Calculated properties

formula & functional & remark & electron barrier height [eV] & hole barrier height [eV] & lab value \\
\hline
monolayer molybdenum ditelluride/titanium nitride (110) interface & r2SCAN+rVV10 with HSE06 band edges & this method failed a lab check: a barrier's change between two contacts, against spectra & 0.357 & 1.02 & - \\
Pm-3m AuZn(100) on Fm-3m Rb2TeCl6(100) & r2SCAN+rVV10 with HSE06 band edges & this method failed a lab check: a barrier's change between two metals on one substrate & 0.624 & 2.45 & - \\
silver–germanium (110) interface & r2SCAN with HSE06 band edges & - & 0.635 & 0.0177 & Ag on Ge: Schottky barrier for electrons 0.54 eV (300 K) \\
cubic barium oxide (100) with a trigonal tantalum hemicarbide (0001) overlayer & r2SCAN+rVV10 with HSE06 band edges & this method failed a lab check: a barrier's change between two metals on one substrate & 0.0552 & 3.17 & - \\
chalcopyrite silver gallium telluride (110) with a cubic titanium nitride (100) overlayer & r2SCAN+rVV10 with HSE06 band edges & this method failed a lab check: a barrier's change between two metals on one substrate & 0.915 & 0.143 & - \\
triclinic HZO (001) [baddeleyite (001)] with a face-centered cubic rhodium (100) overlayer & r2SCAN+rVV10 with HSE06 band edges & this method failed a lab check: a barrier's change between two metals on one substrate & 1.81 & 3.56 & - \\
trirutile zinc antimonate (100) with a tetragonal ditantalum boride (101) overlayer & r2SCAN+rVV10 with HSE06 band edges & this method failed a lab check: a barrier's change between two metals on one substrate & -0.592 & 3.40 & - \\
cubic ScPdSb (100) with a 3C-Ag (100) overlayer & r2SCAN+rVV10 with HSE06 band edges & this method failed a lab check: a barrier's change between two metals on one substrate & 0.441 & -0.0409 & - \\